Calculated properties

one additional N atom incorporated in an amorphous Ta50N32O18 matrix (in one cell, at the highest saddle of the easiest endless path, with nearby atoms Ta 2.01, Ta 2.02, Ta 2.10 Å away) was studied in DFT (r2SCAN) (remark: a learned potential made the glass; no mode is imaginary here, as the unstable one also moves the host), where its lowest of the three N vibrational frequencies with host atoms fixed equals 265 cm⁻¹, its partial-Hessian vibrational frequency (only the N atom displaced, middle of three modes) equals 536 cm⁻¹ and its nitrogen vibrational wavenumber in the fixed host (highest of three modes) equals 661 cm⁻¹. Within DFT (r2SCAN), one additional N atom incorporated in an amorphous Ru37Ta37N26 matrix (in one cell, at the most stable site, with nearby atoms Ta 2.05, Ta 2.05, Ta 2.09, Ru 2.17 Å away) (remark: a learned potential made the glass) is found to have a lowest of the three N vibrational frequencies with host atoms fixed of 438 cm⁻¹, a partial-Hessian vibrational frequency (only the N atom displaced, middle of three modes) of 481 cm⁻¹ and a nitrogen vibrational wavenumber in the fixed host (highest of three modes) of 627 cm⁻¹.